DFT results

EAM (force field) gives the Al-Ni-Pt compound Al9NiPt5 (space group R3) a maximum zone-centre vibrational frequency of the computational cell of 346.7 1/cm and a mixing enthalpy with respect to P-3m1 Al3Ni2 and P-3m1 Al3Pt2 of -3.654 meV atom⁻¹.
PET-OMAD-S (machine-learned potential) gives calcium magnesium carbide (Ca3Mg5C16) (space group Fmmm) a maximum zone-centre vibrational frequency of the computational cell of 1936 1/cm.
MACE-MPA-0 (machine-learned potential) gives Sr5TaSb3O15 (space group P3m1) a maximum zone-centre vibrational frequency of the computational cell of 788.9 1/cm.
PET-OMat-S (machine-learned potential) predicts that Y4BiP3S4 (space group I-42m) has a maximum zone-centre vibrational frequency of the computational cell of 275.1 1/cm.
SevenNet-0+D3(BJ) (machine-learned potential) gives TeP2O6ClF (space group P3) a maximum zone-centre vibrational frequency of the computational cell of 957.8 1/cm.
MACE-MPA-0 (machine-learned potential) gives ordered Hf0.5Zr2.5Cu5 (space group I4/mmm) a maximum zone-centre vibrational frequency of the computational cell of 181.4 1/cm and a mixing enthalpy with respect to P4/mmm Zr3Cu5 and P4/mmm Hf3Cu5 of -1.382 meV atom⁻¹.
PET-MAD-S 1.6 (machine-learned potential) predicts that Zr8PdPt7Sn2Ge2Si4 (space group Cm) has a maximum zone-centre vibrational frequency of the computational cell of 295.8 1/cm and a mixing enthalpy with respect to Pm Zr4Pt4SnGeSi2 and Pm Zr4Pd4SnGeSi2 of 4.939 meV atom⁻¹.
SevenNet-0 (machine-learned potential) predicts that Ba3TaNbCrO9 (space group P3m1) has a maximum zone-centre vibrational frequency of the computational cell of 696.1 1/cm.